Calculated properties

Within r2SCAN+SOC, BiSb3Sc4Se4 [I4mm, No. 107] is found to have an E_form of -1.2 eV per atom.

ordered HfSe2I0.5Br1.5 [P1, No. 1] was studied in r2SCAN+D3(BJ), where its E_form equals -1.3 eV per atom.